Computed values

PBEsol gives the band of the scissor of OH2 bonded to La (one mode per cell) at the reacting site before the step La-O-H* + HfCl4 → La-O-HfCl3* + HCl (earlier: LaCp3 binds at O-H and loses Cp as CpH, then H2O replaces the grafted group's Cp with OH, releasing CpH (twice)) on α-cristobalite SiO2(101) with 4.9 single silanols per nm² (1.6 nm² cell) (remark: not checked against measurements; other bonds also changed, which the equation doesn't show) an IR intensity per cell with the field normal to the surface of 28 km/mol.
r²SCAN on HSE06 geometries predicts that the As_Ge–F_O pair in rutile germanium dioxide (charge +1, spin 1/2, about Cs symmetry, nucleus: As with 5 O at 1.78 to 1.94 Å, part of the defect and with the most spin) (remark: this charge is never the stable one; the isotropic part lacks core polarization; in a test radical the isotropic part was over 25% off the all-electron value) has an isotropic part of the ⁷⁵As hyperfine interaction of 6533 MHz and an axial hyperfine interaction parameter b for ⁷⁵As (where A∥ = a + 2b) of 58.5 MHz.
r²SCAN+rVV10 predicts that a bilayer of ZrSSe (S-Zr-Se from the bottom) on ZrSSe (Se-Zr-S from the bottom) sliding from AcB CbA to AcB AcB stacking (bottom-up stacking notation, uppercase anions) (remark: not checked against measurements) has a peak interlayer shear stress (out of AcB AcB stacking) of 394 MPa.
r²SCAN ΔSCF on r²SCAN+rVV10 geometries gives a surface Ti atom (bonded to 5 O, and to Cl of the adsorbate; 0.7 Å below the adsorbate-free surface's top heavy atom) beside intact adsorbed AlMe2Cl on bare TiO2 anatase (101) surface (surface concentration Γ = 0.86 nm⁻²) (remark: its lab check passed, but had no case like this; less sure for a transition metal in a compound) a Ti 2p3/2 core-level shift excluding final-state screening, relative to the same line of the substrate of -0.14 eV.
r²SCAN on HSE06 geometries gives vanadium (V, which isn't a vacancy) on Zr's site in monoclinic ZrO2 in P21/c (charge -1, spin 1, about C1 symmetry, nucleus: V with 7 O at 2.02 to 2.33 Å, part of the defect and with the most spin) (remark: not checked against measurements) a C_Q(⁵¹V) of -4.62 MHz.
LAK on r²SCAN geometries predicts that α-Ga2O3 (R-3c) with Hf on 6.25% of the Ga sites (2.6×10²¹ cm⁻³) (periodic array of neutral dopants, at the undoped r2SCAN lattice, no spin-orbit coupling) (remark: not checked against measurements) has a Fermi level referenced to the CBM in the charged, jellium-compensated undoped cell with as many conduction electrons of 1.792 eV.
r2SCAN gives the S–vacancy complex in titanium in P6_3/mmc (nearest neighbors of S: 10 Ti) a lowest of the three local vibrational mode energies of S (host atoms fixed) of 26 meV, a S LVM energy (middle of 3 modes, fixed host) of 29 meV and a vibrational quantum hν of S in a rigid host (stiffest of three modes) of 32 meV.
detailed balance with unit sticking on optB88-vdW//rev-vdW-DF2 predicts that AlH2(iPr-amd) adsorbed on Al/Cu-terminated η2-CuAl(001) (axes b < c < a) (iPr-amd: N,N'-diisopropylacetamidinate) (remark: the same calculation in rev-vdW-DF2 missed its lab check on binding energies) has a log10 k_des(200 °C) in s⁻¹ of -3.2, a log10 k_des(300 °C) in s⁻¹ of 0.8 and a log10 k_des(400 °C) in s⁻¹ of 3.5.